Computed values

According to r2SCAN+rVV10, Al- and P-codoped o-Hf0.5Zr0.5O2 (Pca2₁), Al at 3.12% and P at 3.12% of the cation sublattice (stress-free, one quasi-random Hf15Zr15AlPO64 cell, uniform polarization reversal through the tetragonal structure) (remark: the tetragonal structure is distorted) has a mean displacement of the anion sublattice relative to the cation sublattice of 0.480 angstrom and a path-averaged Z* per anion of -1.95 e. At the r2SCAN+rVV10 level, polar orthorhombic (Pca21) Hf0.5Zr0.5O2 with Zn on 3.12% of the cation sites and compensating vacancies on 1.56% of the O sites ((111) film at 0% biaxial strain, one quasi-random Zr16Hf15ZnO63 cell, uniform polarization reversal through the tetragonal structure) shows a mean displacement of the anion sublattice relative to the cation sublattice of 0.534 angstrom and a path-averaged Z* per anion of -1.96 e. At the r2SCAN+rVV10 level, Zn- and W-codoped o-ZrO2 (Pca2₁), Zn at 3.12% and W at 3.12% of the cation sublattice (stress-free, one quasi-random Zr30ZnWO64 cell, uniform polarization reversal with oxygen crossing the cation planes, through Pbcm) shows a mean displacement of the anion sublattice relative to the cation sublattice of 0.709 angstrom and a path-averaged Z* per anion of -2.02 e. According to r2SCAN+rVV10, Sc- and H-doped o-HfO2 (Pca2₁), Sc on 3.12% of cation sites and H on 1.56% of anion sites (stress-free, one quasi-random Hf31ScO63H cell, uniform polarization reversal with the polar and spacer layers swapping roles) has a mean displacement of the anion sublattice relative to the cation sublattice of 0.568 angstrom and a path-averaged Z* per anion of -1.93 e. At the r2SCAN+rVV10 level, wurtzite-structure AlN containing 8.33 at.% magnesium and 8.33 at.% titanium relative to total cations ((0001) film at +1% biaxial strain, one quasi-random Al40Mg4Ti4N48 cell, uniform polarization reversal through the layered hexagonal structure) shows a mean displacement of the anion sublattice relative to the cation sublattice of 1.102 angstrom and a path-averaged Z* per anion of -3.03 e. At the r2SCAN+rVV10 level, polar orthorhombic (Pca21) ZrO2 with uncompensated vacancies on 1.56% of the O sites ((111) film at +2% biaxial strain, Zr32O63 cell, uniform polarization reversal with oxygen crossing the cation planes, through Pbcm) shows a mean displacement of the anion sublattice relative to the cation sublattice of 0.754 angstrom and a path-averaged Z* per anion of -2.03 e. At the r2SCAN+rVV10 level, wurtzite ZnO with Cd on 25% of the cation sites ((0001) film at +1% biaxial strain, one quasi-random Zn36Cd12O48 cell, uniform polarization reversal through the layered hexagonal structure) shows a mean displacement of the anion sublattice relative to the cation sublattice of 1.164 angstrom and a path-averaged Z* per anion of -2.03 e. According to r2SCAN+rVV10, wurtzite-structure AlN containing 16.7 at.% calcium and 16.7 at.% hafnium relative to total cations ((0001) film at +3% biaxial strain, one quasi-random Al32Ca8Hf8N48 cell, uniform polarization reversal through the layered hexagonal structure) has a mean displacement of the anion sublattice relative to the cation sublattice of 0.936 angstrom and a path-averaged Z* per anion of -3.14 e.